Calculated properties

When a substitutional F impurity at the C site next to a substitutional Sc impurity at the Si site (F(C)–Sc(Si)) in 4H-SiC (4H polytype, charge -1, spin 1/2, on the hexagonal site of Si and the quasi-cubic site of C, about Cs symmetry, nucleus: C with 4 Si at 1.88 to 1.89 Å, 6.36 Å from the atom with the most spin, mean of 2 alike) is calculated with hybrid DFT (HSE06), the A_iso(¹³C) is 12.5 MHz, the b(¹³C) (where A∥ = a + 2b) is 0.88 MHz, the site spin magnetisation (Voronoi-cell integration) is 0.011 electrons, the PAW-sphere s spin population of the atom is 0.002 electrons and the p-projected spin magnetization within the atom's PAW sphere is 0.004 electrons.
We ran r2SCAN on HSE06 geometries on Be on C's site next to Be on C's site in C (Fd-3m) (charge +1, spin 1/2, about Cs symmetry, nucleus: C with 4 C at 1.54 Å, 2.45 Å from the atom with the most spin, mean of 2 alike) (remark: in a test radical the isotropic part was over 25% off the all-electron value) and found that its A_iso(¹³C) is 15.1 MHz and its b(¹³C) (where A∥ = a + 2b) is 4.39 MHz.